Simulation summary

Task: estimate the r2SCAN+U shifted to the HSE06 gap result for FeLi2O14P4V (space group P1).
Answer: refractive index at long wavelengths 1.68, electronic permittivity 2.83, refractive index at 589 nm 1.72, birefringence at long wavelengths 0.038, birefringence at 589 nm 0.044 and onset of direct absorption at 1 per μm 2.75 eV

Task: estimate the r2SCAN+rVV10 result for AsSb3Te4Y8 (space group R-3m).
Answer: interband ε2 (0.5 eV) 8.4, interband ε2 (0.75 eV) 7.0, interband ε2 (1 eV) 3.5, interband ε2 (1.25 eV) 2.2, interband ε2 (1.5 eV) 1.9 and interband ε2 (2 eV) 4.1

Q: What does r2SCAN meta-GGA give for HfLa6O12 (space group R-3)?
A: The density is 6.45 g/cm³.

Task: estimate the r2SCAN meta-GGA result for Ag2Y3Zn (space group P4/mmm).
Answer: mean Bader charge (Y) 1.55 e, mean Bader charge (Ag) -1.58 e and mean Bader charge (Zn) -1.50 e

Task: estimate the r2SCAN+rVV10 result for C9H24Cl2N2O (space group P-1).
Answer: mean Bader basin volume (C) 8.4 Å³, mean Bader basin volume (H) 5.8 Å³, mean Bader basin volume (O) 16.6 Å³, mean Bader basin volume (N) 10.3 Å³ and mean Bader basin volume (Cl) 35.6 Å³

Task: estimate the r2SCAN meta-GGA result for YZnGa (space group P-6m2).
Answer: plasma frequency 5.27 eV, rms Fermi velocity 6.19 ×10⁵ m/s, resistivity times mean free path 11.8 ×10⁻¹⁶ Ω m², lowest plasma frequency 4.86 eV, highest plasma frequency 6.01 eV and resistivity times mean free path along best axis 8.11 ×10⁻¹⁶ Ω m²

Q: What does HSE06 hybrid DFT give for K4La3PrS8 (space group R-3m) (remark: 4f levels left out)?
A: The computed band gap is 3.38 eV.

Q: What does r2SCAN+rVV10 give for C4H8N4O2 (space group P-1)?
A: The nearest neighbours (H–O) is 0.98 Å, the nearest neighbours (H–N) is 1.01 Å, the nearest neighbours (C–H) is 1.08 Å, the nearest neighbours (C–O) is 1.28 Å and the nearest neighbours (C–N) is 1.32 Å.